DFT results

Compound & System & Theory & Remark & Result \\
\hline
α-cristobalite SiO₂(101) surface with 4.9 single silanol groups per nm² & C atom (in C4H9O2Sb; bonded to 3 H and C; one of 2 alike) of the adsorbed product of the step O-Sb(OEt)2* + H → O-Sb(OEt)(OCHMe)* + H2 (earlier: Sb(OEt)3 binds at O-H and loses OEt as EtOH), adsorbed at an areal density of 0.61/nm² & HSE06 ΔSCF on r2SCAN+rVV10 geometries & not checked against measurements; the product may have lower forms; less sure, as electrons probably drifted into a level that the hole pulls down & core-level C 1s binding-energy shift (relative to C bonded to 3 H and C in gaseous Sb(OEt)3) -0.26 eV \\
SiO2 on 4H-SiC(1-100) & C atom (bonded to 1 C at 1.56 Å and 3 Si at 1.90 to 1.95 Å; bonded to the added C; 1.1 Å into the 4H-SiC from the interface) at interstitial C (charge -1; spin moment 1 μB; 0.9 Å into the 4H-SiC from the interface) in a stack & HSE06 ΔSCF & atoms' shifts narrowly missed their lab check; one small model of the interface; the mean of any spin-split line; includes a wider rearrangement of the stack; atoms move off their sites & C 1s core-level shift relative to the same atom in the defect-free structure 0.19 eV \\
clean amorphous Al₂O₃ surface & C atom (bonded to 3 H and N; one of 2 alike) of intact adsorbed SiMe3(NMe2), adsorbed at an areal density of 0.90/nm² & PBEsol ΔSCF on r2SCAN+rVV10 geometries & not checked against measurements; one small patch, and a learned potential made the glass; at best metastable, as a reacted form is lower & C 1s core-level shift relative to C bonded to 3 H and one N in gas-phase SiMe3(NMe2) 0.54 eV \\
fluorinated (1̄11) facet of m-HfO₂ (θ_F = 18.3 nm⁻²) & C atom (bonded to 3 H and O) of intact adsorbed SiMe3(OMe), adsorbed at an areal density of 0.76/nm² & r2SCAN ΔSCF on r2SCAN+rVV10 geometries & not checked against measurements; the surface is metastable, as it has a lower form; a bond of the surface opens & C 1s binding energy shift with respect to C bonded to 3 H and O in gaseous methoxytrimethylsilane 1.33 eV; initial-state part of the C 1s shift (relative to C bonded to 3 H and O in gaseous SiMe3(OMe)) 2.41 eV; final-state (screening) part of the C 1s shift (relative to C bonded to 3 H and O in gaseous SiMe3(OMe)) -1.08 eV \\
hydroxylated m-ZrO₂(001) at a bridging OH coverage of 7.5 nm⁻² & C atom (in C9H17N2Zr; bonded to 3 H and N; C-N 1.45 Å; one of 2 alike) of the adsorbed product of the step O-H* + ZrCp(NMe2)3 → O-Zr(C5H5)(NMe2)2* + HNMe2, adsorbed at an areal density of 0.93/nm² & r2SCAN ΔSCF on r2SCAN+rVV10 geometries & not checked against measurements; the product may have lower forms & C 1s core-level shift (CLS) referenced to C with 3 H and one N as bonded neighbors in an isolated ZrCp(NMe2)3 molecule -1.03 eV; initial-state part of the C 1s shift (relative to C bonded to 3 H and N in gaseous ZrCp(NMe2)3) 0.22 eV; final-state (screening) part of the C 1s shift relative to C bonded to 3 H and N in gaseous ZrCp(NMe2)3 -1.25 eV \\
hydroxylated anatase TiO2(001), with 4.7 terminal OH per nm² & C atom (in C2H4O; bonded to H, O and C, and to O of the surface) of reacted MeCHO (turned into C2H5O2 (with OH from the slab, on Ti)), coverage 0.78 per nm² & r2SCAN ΔSCF on r2SCAN+rVV10 geometries & not checked against measurements; the real surface's full reconstruction is left out; other products may be lower & core-level C 1s binding-energy shift (relative to C bonded to H, O and C in gaseous MeCHO) -0.93 eV; initial-state part of the C 1s shift (relative to C bonded to H, O and C in gaseous MeCHO) 1.08 eV; final-state (screening) part of the C 1s shift (relative to C bonded to H, O and C in gaseous MeCHO) -2.01 eV \\
Ge(100)-(2×1), with one OH and one H on each dimer, and every OH on the same side of the row & C atom (in C4H12NSi; bonded to 3 H and C; one of 2 alike) of the adsorbed product of the step O-H* + SiH2(NEt2)2 → O-SiH2(NEt2)* + HNEt2, coverage 0.78 per nm² & PBEsol ΔSCF on r2SCAN+rVV10 geometries & not checked against measurements; the product may have lower forms & C 1s BE shift relative to C bonded to 3 H and C in isolated gas-phase BDEAS -0.63 eV \\
bare β-Si₃N₄ (0001) surface & C atom (bonded to 3 H and C; C-C 1.51 Å) of intact adsorbed GaEt3, adsorbed at an areal density of 0.67/nm² & PBEsol ΔSCF on r2SCAN+rVV10 geometries & not checked against measurements; the surface is metastable, as it has a lower form; partly dissociated, with a bond stretched by over 18%; at best metastable, as a reacted form is lower & carbon 1s core-electron binding energy shift (ΔCEBE) relative to the C site bonded to 3 H and one C in gaseous Ga(C2H5)3 0.83 eV \\